Calculated properties

r2SCAN run on rhombohedral CsNdO2 (R-3m), under an applied pressure of 2 GPa finished: magnetic moment = 0.75 μB/atom
mBEEF run on monoclinic CrCoNi3 (Cm) finished: magnetic moment = 1.15 μB/atom
r2SCAN run on monoclinic Ca5VO6 (C2/m), +2% strain along [010], no Poisson relaxation (remark: not the ground state) finished: magnetic moment = 0.25 μB/atom
LDA run on monoclinic CaMnS2O8 (C2/m) finished: magnetic moment = 0.42 μB/atom